1. Si(100)-(2×1), with one H on each dimer atom, etch step (*Ge)(*Si)(*SiH)SiH + H2O2(g) → (*Ge)(*SiH)SiH(OH) + *Si(OH) (H2O2 breaking the Si-Si back bond; Ge in place of one of the site's Si neighbours), 1.18 nm² cell: RPBE//r²SCAN+rVV10 (remark: not checked against measurements) E_ads before reaction (negative = bound) 0.15 eV, reaction energy ΔEr from the isolated reactants to the product -3.19 eV
2. a-SiO2 with 4.1 OH/nm², etch step (*O)SiF3 + HCl(g) → *OH + SiClF3(g) (HCl breaking the last Si-O back bond; once the site has reacted with 2 HF), at a site where one Si atom starts bonded to F at 1.56, F at 1.57, F at 1.57, O at 1.60 Å, 1.45 nm² cell: ωB97M-V//r²SCAN+rVV10 with a CCSD(T) cluster correction (remark: not checked against measurements; one patch of a glass that a learned potential made; one site of one small amorphous model; the surface is metastable, as it has a lower form) E_ads before reaction (negative = bound) -0.35 eV, E_rxn, isolated reactants to isolated products 0.62 eV, reaction energy to the adsorbed products, referenced to the separated reactants, excluding desorption 0.24 eV
3. 2×1-reconstructed Si0.5Ge0.5(100) surface, one Cl per dimer atom, etch step (*Ge)(*GeCl)(*Si)SiCl + Cl2(g) → (*GeCl)(*Si)SiCl2 + *GeCl (Cl2 breaking the Si-Ge back bond), 1.22 nm² cell: RPBE//r²SCAN+rVV10 (remark: not checked against measurements; one random arrangement of the alloy) E_ads before reaction (negative = bound) 0.12 eV, reaction energy ΔEr from the isolated reactants to the product -0.09 eV